Computed values

r2SCAN+rVV10 run on free-standing (101)-oriented film of polar orthorhombic HfO2 (Pmn21, 6 cation layers thick), orientation indexed to a 3.4 × 5.1 × 3.8 Å cell, 1 H2O taken up at each surface in every 26 Å² lateral cell, face naming from the as-cut polarization (remark: not checked against measurements; the film left that phase as it relaxed, and what it became depends on the search; sensitive to the arrangement of H; the k-mesh can miss a band edge) finished: ionisation energy (polarization's positive face) = 6.71 eV, ionisation energy (polarization's negative face) = 7.04 eV, electron affinity (polarization's positive face) = 1.95 eV, electron affinity (polarization's negative face) = 2.28 eV, computed band gap (counting any surface states) = 4.76 eV
optB88-vdW//rev-vdW-DF2 run on (CH3)3CNH2 adsorbed on Ru(0001) precovered with 2.9 CH2CHCH2 per nm², 1.02 nm² cell (remark: the same calculation in rev-vdW-DF2 missed its lab check on clean surfaces) finished: adsorption energy (negative if bound) = -1.05 eV, change in adsorption energy from the clean surface (positive if weaker) = 0.44 eV